First-principles data

Crystal & Symmetry & experiment & Method & Remark & Result \\
\hline
MnCoNi6 & P4/mmm & - & MACE-MPA-0 (machine-learned potential) & - & G$_H$ 100.3 GPa; Young's modulus (Voigt–Reuss–Hill average) 256.7 GPa; c$_{11}$ 285.4 GPa; c$_{12}$ 152.8 GPa; c$_{13}$ 147.4 GPa; c$_{33}$ 284.2 GPa \\
NaCl-type SZr & - & - & MACE-MPA-0 (machine-learned potential) & - & G$_H$ 40.18 GPa; Young's modulus (Voigt–Reuss–Hill average) 109.8 GPa; c$_{11}$ 288.2 GPa; c$_{12}$ 60.81 GPa; c$_{44}$ 16.46 GPa \\
HfSe$_4$Ti & Pc & - & DFT-PBEsol & - & G$_H$ 29.17 GPa; Young's modulus (Voigt–Reuss–Hill average) 75.92 GPa; Poisson's ratio (Voigt–Reuss–Hill average) 0.301; longitudinal sound velocity v$_l$ (polycrystalline) 3.887 km/s; polycrystalline shear wave velocity 2.073 km/s \\
Hf$_2$N$_3$Nb$_2$ & R3m & - & PET-OMat-S (machine-learned potential) & - & G$_H$ 95.58 GPa; Young's modulus (Voigt–Reuss–Hill average) 250.8 GPa; c$_{11}$ 361.7 GPa; c$_{12}$ 136.1 GPa; c$_{13}$ 157.9 GPa; c$_{33}$ 374.7 GPa \\
CSi & R$\bar{3}$m & CSi (phase not stated): shear modulus = 174 GPa; CSi (α (mainly 6H), P63mc): Young's modulus = 410 GPa (ceramic, 99.3% dense, sintered with 3700 ppm B, minor graphite) & GFN1-xTB (tight binding) & - & G$_H$ 124.9 GPa; Young's modulus (Voigt–Reuss–Hill average) 309.3 GPa; c$_{11}$ 382.0 GPa; c$_{12}$ 105.7 GPa; c$_{13}$ 85.02 GPa; c$_{33}$ 459.9 GPa \\
InAlS3 & P63/mmc & - & SevenNet-0 (machine-learned potential) & - & G$_H$ 21.89 GPa; Young's modulus (Voigt–Reuss–Hill average) 59.94 GPa; c$_{11}$ 95.69 GPa; c$_{12}$ 72.81 GPa; c$_{13}$ 54.62 GPa; c$_{33}$ 132.9 GPa \\
Mo$_2$Ti & I4/mmm & - & PET-OMAD-S (machine-learned potential) & - & G$_H$ 65.14 GPa; Young's modulus (Voigt–Reuss–Hill average) 175.5 GPa; c$_{11}$ 318.7 GPa; c$_{12}$ 131.2 GPa; c$_{13}$ 132.5 GPa; c$_{33}$ 290.8 GPa \\
Cu2InAlSe4 & P-3m1 & - & DFT-PBEsol & - & G$_H$ 12.09 GPa; Young's modulus (Voigt–Reuss–Hill average) 33.91 GPa; c$_{11}$ 71.55 GPa; c$_{12}$ 31.19 GPa; c$_{13}$ 42.24 GPa \\
Ge$_4$Si$_3$Sn$_3$ & R3m & - & PET-OMat-S (machine-learned potential) & - & G$_H$ 35.03 GPa; Young's modulus (Voigt–Reuss–Hill average) 86.30 GPa; c$_{11}$ 104.0 GPa; c$_{12}$ 30.11 GPa; c$_{13}$ 25.17 GPa; c$_{33}$ 114.1 GPa \\
Mg2Pd & P6222 & - & EAM (force field) & doubtful: it relaxed to a cell whose proportions differ from the given one's by over 8% & G$_H$ 11.97 GPa; Young's modulus (Voigt–Reuss–Hill average) 33.69 GPa; c$_{11}$ 90.67 GPa; c$_{12}$ 48.87 GPa; c$_{13}$ 45.70 GPa; c$_{33}$ 80.93 GPa \\
wurtzite BeSe & - & - & PBEsol+D3 & - & G$_H$ 52.95 GPa; Young's modulus (Voigt–Reuss–Hill average) 130.8 GPa; energy relative to zinc blende 3.78 meV atom⁻¹; Poisson's ratio (Voigt–Reuss–Hill average) 0.235; longitudinal sound velocity v$_l$ (polycrystalline) 5.905 km/s \\
Co$_2$RuSi$_6$ & P$\bar{3}$m1 & - & PET-OMat-S (machine-learned potential) & - & G$_H$ 52.64 GPa; Young's modulus (Voigt–Reuss–Hill average) 141.7 GPa; c$_{11}$ 212.2 GPa; c$_{12}$ 103.9 GPa; c$_{13}$ 132.0 GPa; c$_{33}$ 227.4 GPa \\
MgS$_3$Zn$_2$ & P3m1 & - & DFT-PBEsol & - & G$_H$ 26.70 GPa; Young's modulus (Voigt–Reuss–Hill average) 71.14 GPa; c$_{11}$ 115.1 GPa; c$_{12}$ 51.24 GPa; c$_{13}$ 44.12 GPa \\
CdMgS$_4$Zn$_2$ & P3m1 & - & SevenNet-0 (machine-learned potential) & - & G$_H$ 22.32 GPa; Young's modulus (Voigt–Reuss–Hill average) 59.50 GPa; c$_{11}$ 89.97 GPa; c$_{12}$ 46.17 GPa; c$_{13}$ 40.12 GPa; c$_{33}$ 101.6 GPa \\
ReO3-type O$_3$W & - & - & DFT-PBE & - & G$_H$ 125.9 GPa; Young's modulus (Voigt–Reuss–Hill average) 319.9 GPa; c$_{11}$ 609.0 GPa; c$_{12}$ 43.83 GPa; c$_{44}$ 68.18 GPa \\
galena (PbS) & - & shear modulus = 32.6 GPa (galena, 293 K), Young's modulus = 84 GPa (cubic, polycrystal, 293 K, isotropic average from single-crystal data), C11 = 124 GPa, C12 = 29.8 GPa (galena, single crystal, 298 K), C44 = 24.8 GPa (300 K) & DFT-PBEsol & - & G$_H$ 33.17 GPa; Young's modulus (Voigt–Reuss–Hill average) 84.10 GPa; c$_{11}$ 149.0 GPa; c$_{12}$ 15.96 GPa; c$_{44}$ 19.98 GPa \\